{"formula": "2H-WSe2", "case": "Nb_W center", "xc": "r2SCAN+rVV10", "Bader charge of the Nb atom in charge state -1 [e]": 1.47}
{"formula": "β-Si3N4", "case": "Nb_Si center", "xc": "DFT-r2SCAN", "remark": "this charge state isn't settled", "Bader charge of the Nb atom in charge state +1 [e]": 2.47, "Bader charge of the Nb atom in charge state 0 [e]": 2.17, "Bader charge of the Nb atom in charge state -1 [e]": 1.84, "Bader charge of the Nb atom in charge state -2 [e]": 1.58, "Bader charge of the Nb atom in charge state -4 [e]": 1.68}
{"formula": "4H-SiC", "sg": "P6_3mc, #186", "case": "Nb_Si center, on the 2a site with 4 C neighbours at a mean 1.88 Å", "xc": "DFT-r2SCAN", "Bader charge of the Nb atom in charge state +1 [e]": 2.03, "Bader charge of the Nb atom in charge state 0 [e]": 1.81, "Bader charge of the Nb atom in charge state -1 [e]": 1.59}
{"formula": "polar orthorhombic HfO2", "sg": "Pca2_1, #29", "case": "Nb_Hf center", "xc": "DFT-r2SCAN", "remark": "this charge state isn't settled", "Bader charge of the Nb atom in charge state -3 [e]": 1.43}